DFT results

GGA-PBE gives tetragonal ordered Cd0.5Zn0.5S (P-4m2, No. 115) (+1% uniaxial strain along [110]) a mean electron effective mass of 0.16 m_e. GGA-PBEsol predicts that monoclinic ordered Sn0.5Ge0.5S (Pm, No. 6) has a mean electron effective mass of 0.20 m_e. r2SCAN+rVV10 predicts that ZrTiN2I2 (Pmm2) has a mean electron effective mass of 0.43 m_e. r2SCAN+rVV10 gives rhombohedral BaBi2HfO6 (R32, No. 155) a mean electron effective mass of 0.56 m_e. LDA gives monoclinic ordered WS0.25Se1.75 (Pm, No. 6) (+1.2% shear strain between [010] and [001]) (remark: doubtful) a mean electron effective mass of 0.44 m_e. GGA-PBE gives monoclinic ordered Zr0.5Ti0.5O2 (Pc, No. 7) (+1.5% uniaxial strain along [100], other dimensions held) (remark: doubtful) a mean electron effective mass of 2.24 m_e. GGA-PBEsol predicts that monoclinic Ba2LaAsO6 (C2/m, No. 12) (on the lattice of Ba2LaSbO6) (remark: doubtful) has a mean electron effective mass of 0.55 m_e. r²SCAN gives trigonal Nb2SnO6 (P-3m1, No. 164) (at 2 GPa) (remark: doubtful) a mean electron effective mass of 1.36 m_e. GGA-PBEsol predicts that tetragonal PbSrHf2O6 (P4/mmm, No. 123) (on the lattice of BaSrHf2O6) (remark: doubtful) has a mean electron effective mass of 0.46 m_e. WC predicts that an atomically thin sheet of BiSbTe3 has a mean electron effective mass of 0.09 m_e. GGA-PBEsol gives tetragonal ordered SrHf0.5Ti0.5O3 (P4/mmm, No. 123) (-1% uniaxial strain along [100]) a mean electron effective mass of 0.60 m_e. WC predicts that rhombohedral ZrGe2N4 (R3m, No. 160) has a mean electron effective mass of 0.13 m_e.